Computed values

bare RuO2(110) surface, ordered monolayer of the alcohol C12H26O (R-OH → RO* + H*, R = dodecyl, H* on a surface anion), areal density 5.1 nm⁻², 2-molecule supercell
functional: BEEF-vdW on rev-vdW-DF2 geometries
remark: this kind of calculation missed its lab check; r2SCAN+rVV10's magnetism here may be an artefact; such changes were mostly too negative; protons moved, so the layer isn't quite the equation's product; without spin, though the layer may be magnetic
work function change upon coating: -1.33 eV

alpha-phase Al2O3 with a clean exposed (0001) plane, ordered monolayer of the carboxylic acid C8H8O2 (R-COOH → RCOO* + H*, R = benzyl, H* on a surface anion), areal density 3.41 nm⁻², 2-molecule supercell
functional: rev-vdW-DF2
remark: this kind of calculation missed its lab check; such changes were mostly too negative
WF shift vs. uncoated substrate (flat-band vacuum-level step): -1.20 eV

bare Cu(100) surface, ordered monolayer of the thiol C6HF5S (R-SH → RS* + ½ H2, R = pentafluorophenyl), areal density 3.94 nm⁻², 2-molecule supercell
functional: optB88-vdW on rev-vdW-DF2 geometries
remark: this kind of calculation missed its lab check; without the metal adatoms that real thiolates bind; such changes were mostly too negative; noisy by about 0.05 eV
work function change upon coating: 0.44 eV

bare Ir(111) surface, ordered monolayer of the alcohol C10H5F17O (R-OH → RO* + ½ H2, R = 1H,1H,2H,2H-perfluorodecyl), areal density 2.24 nm⁻², 1-molecule supercell
functional: rev-vdW-DF2
remark: this kind of calculation missed its lab check; such changes were mostly too negative
work function change upon coating: 0.09 eV

uncovered (0001) surface of the hexagonal phase of La2O3, ordered monolayer of the phosphonic acid C8H19O3P (R-PO(OH)2 → RPO3H* + H*, R = octyl, H* on a surface anion), areal density 2.99 nm⁻², 2-molecule supercell
functional: optB88-vdW on rev-vdW-DF2 geometries
remark: this kind of calculation missed its lab check; such changes were mostly too negative; protons moved, so the layer isn't quite the equation's product; includes a rearrangement of the surface
WF shift vs. uncoated substrate (flat-band vacuum-level step): -0.43 eV

bare TiN(100) surface, ordered monolayer of the phosphonic acid C11H25O4P (R-PO(OH)2 → RPO3H* + ½ H2, R = 11-hydroxyundecyl), areal density 3.2 nm⁻², 2-molecule supercell
functional: BEEF-vdW on rev-vdW-DF2 geometries
remark: this kind of calculation missed its lab check; such changes were mostly too negative
work function change upon coating: 1.06 eV

bare Co(0001) surface, ordered monolayer of the alkyne C20H38 (R-C≡CH → RCC* + ½ H2, R = octadecyl), areal density 5.44 nm⁻², 2-molecule supercell
functional: BEEF-vdW on rev-vdW-DF2 geometries
remark: this kind of calculation missed its lab check; such changes were mostly too negative
work function change upon coating: -1.21 eV

bare AlN(10-10) surface, ordered monolayer of the alcohol C4H10O (R-OH → RO* + H*, R = butyl, H* on a surface anion), areal density 3.24 nm⁻², 1-molecule supercell
functional: rev-vdW-DF2
remark: this kind of calculation missed its lab check; such changes were mostly too negative
WF shift vs. uncoated substrate (flat-band vacuum-level step): -0.36 eV

uncovered (110) surface of SnO2 with the rutile structure, ordered monolayer of the carboxylic acid C13H10O2 (R-COOH → RCOO* + H*, R = biphenyl-4-yl, H* on a surface anion), areal density 4.66 nm⁻², 2-molecule supercell
functional: rev-vdW-DF2
remark: this kind of calculation missed its lab check; sensitive to the slab's thickness; such changes were mostly too negative; not every molecule is bonded to the surface; protons moved, so the layer isn't quite the equation's product
WF shift vs. uncoated substrate (flat-band vacuum-level step): -2.82 eV

bare Au(111) surface, ordered monolayer of the sulfonic acid C18H38O3S (R-SO3H → RSO3* + ½ H2, R = octadecyl), areal density 3.92 nm⁻², 2-molecule supercell
functional: r²SCAN+rVV10 on rev-vdW-DF2 geometries
remark: this kind of calculation missed its lab check; such changes were mostly too negative; without the herringbone reconstruction
work function change upon coating: 0.04 eV

theta-TaN(0001) terminated by Ta, ordered monolayer of the phosphonic acid C6H7O3P (R-PO(OH)2 → RPO3H* + ½ H2, R = phenyl), areal density 4.48 nm⁻², 2-molecule supercell
functional: rev-vdW-DF2
remark: this kind of calculation missed its lab check; such changes were mostly too negative; a packing with broken molecules is lower, so the layer may not last
work function change upon coating: -3.25 eV

bare ZnO(10-10) in the wurtzite structure, ordered monolayer of the thiol C7H8S (R-SH → RS* + H*, R = benzyl, H* on a surface anion), areal density 2.39 nm⁻², 2-molecule supercell
functional: rev-vdW-DF2
remark: this kind of calculation missed its lab check; such changes were mostly too negative
WF shift vs. uncoated substrate (flat-band vacuum-level step): -1.03 eV

bare ZrN(100) surface, ordered monolayer of the amine C12H27N (R-NH2 → RNH2*, R = dodecyl), areal density 4.77 nm⁻², 1-molecule supercell
functional: rev-vdW-DF2
remark: this kind of calculation missed its lab check; such changes were mostly too negative; its size may be too small, as electrons can leak through the layer
work function change upon coating: -1.11 eV

bare Al(111) surface, ordered monolayer of the phosphonic acid C10H6F17O3P (R-PO(OH)2 → RPO3H* + ½ H2, R = 1H,1H,2H,2H-perfluorodecyl), areal density 2.9 nm⁻², 1-molecule supercell
functional: BEEF-vdW on rev-vdW-DF2 geometries
remark: this kind of calculation missed its lab check; such changes were mostly too negative; a thicker slab binds a little more weakly
work function change upon coating: -0.01 eV

bare Ni(111) surface, ordered monolayer of the phosphonic acid C11H25O4P (R-PO(OH)2 → RPO3H* + ½ H2, R = 11-hydroxyundecyl), areal density 3.85 nm⁻², 1-molecule supercell
functional: BEEF-vdW on rev-vdW-DF2 geometries
remark: this kind of calculation missed its lab check; such changes were mostly too negative
work function change upon coating: -1.50 eV

bare Pt(111) surface, ordered monolayer of the thiol C6H5F9S (R-SH → RS* + ½ H2, R = 1H,1H,2H,2H-perfluorohexyl), areal density 3.75 nm⁻², 1-molecule supercell
functional: r²SCAN+rVV10 on rev-vdW-DF2 geometries
remark: this kind of calculation missed its lab check; such changes were mostly too negative
work function change upon coating: -0.35 eV

bare GaN(10-10) surface, ordered monolayer of the carboxylic acid C5H10O2 (R-COOH → RCOO* + H*, R = butyl, H* on a surface anion), areal density 3.04 nm⁻², 1-molecule supercell
functional: rev-vdW-DF2
remark: this kind of calculation missed its lab check; such changes were mostly too negative
WF shift vs. uncoated substrate (flat-band vacuum-level step): -1.37 eV

bare MgO(100) surface, ordered monolayer of the sulfonic acid C4H10O3S (R-SO3H → RSO3* + H*, R = butyl, H* on a surface anion), areal density 3.25 nm⁻², 2-molecule supercell
functional: BEEF-vdW on rev-vdW-DF2 geometries
remark: this kind of calculation missed its lab check; such changes were mostly too negative
WF shift vs. uncoated substrate (flat-band vacuum-level step): 1.39 eV

bare Ag(111), ordered monolayer of the sulfonic acid C6H6O3S (R-SO3H → RSO3* + ½ H2, R = phenyl), 4.63 molecules per nm², 2 per cell
functional: optB88-vdW on rev-vdW-DF2 geometries
remark: this kind of calculation missed its lab check; such changes were mostly too negative; noisy by about 0.05 eV
work function change upon coating: -1.09 eV

4H-SiC(0001):OH, with a 1:1 ratio of OH to top-layer Si atoms, ordered monolayer of the aminosilane C14H16F17NSi (O-H* + R-SiMe2(NMe2) → O-SiMe2R* + HNMe2, R = 1H,1H,2H,2H-perfluorodecyl), areal density 3.05 nm⁻², 1-molecule supercell
functional: BEEF-vdW on rev-vdW-DF2 geometries
remark: this kind of calculation missed its lab check; on the hexagonally stacked one of this polytype's two terraces; such changes were mostly too negative; the uncoated slab has two close forms, which differ in work function; the reference surface relaxed to a lower form
WF shift vs. uncoated substrate (flat-band vacuum-level step): 1.00 eV

bare RuAl(110) surface, ordered monolayer of the alkyne C14H26 (R-C≡CH → RCC* + ½ H2, R = dodecyl), areal density 3.19 nm⁻², 2-molecule supercell
functional: BEEF-vdW on rev-vdW-DF2 geometries
remark: this kind of calculation missed its lab check; r2SCAN+rVV10's magnetism here may be an artefact; such changes were mostly too negative
work function change upon coating: -0.97 eV

bare Ta(110) surface, ordered monolayer of the carboxylic acid C13H23F3O2 (R-COOH → RCOO* + ½ H2, R = 12,12,12-trifluorododecyl), areal density 4.35 nm⁻², 1-molecule supercell
functional: optB88-vdW on rev-vdW-DF2 geometries
remark: this kind of calculation missed its lab check; such changes were mostly too negative; noisy by about 0.05 eV; a carboxylate has bent over, and binds through its carbon too
work function change upon coating: -0.27 eV

bare Re(0001) surface, ordered monolayer of the thiol C8H18S (R-SH → RS* + ½ H2, R = octyl), areal density 5.08 nm⁻², 1-molecule supercell
functional: optB88-vdW on rev-vdW-DF2 geometries
remark: this kind of calculation missed its lab check; such changes were mostly too negative; noisy by about 0.05 eV
work function change upon coating: -1.67 eV

bare tetragonal SrTiO3(001), TiO2-ended, ordered monolayer of the amine C8H19N (R-NH2 → RNH2*, R = octyl), 3.3 molecules per nm², 1 per cell
functional: BEEF-vdW on rev-vdW-DF2 geometries
remark: this kind of calculation missed its lab check; such changes were mostly too negative
WF shift vs. uncoated substrate (flat-band vacuum-level step): -2.15 eV